rev-vdW-DF2//r2SCAN+rVV10 predicts that the reaction MoCl5 → MoCl4* + Cl* at a full inhibitor layer of aniline (bound by aniline → C6H6N* + ½ H2; 1.9 per nm²) on bare Ru(0001) slab (supercell area of 1.57 nm²) (remark: not checked against measurements; other bonds change too; the inhibitors move aside, over an unknown barrier) has a ΔE, separated reactants → adsorbed products of -4.62 eV. r2SCAN+rVV10 gives the reaction 2 Bi (top layer) → Bi2(g) + a dimer vacancy (desorption of a group V dimer) at the two atoms of one dimer (bare Bi and bare Bi) on clean Si(001)-(2×1) under −3.0% biaxial strain (surface supercell of 2.22 nm²) (remark: not checked against measurements) a net reaction energy to the desorbed, separated products of 4.61 eV.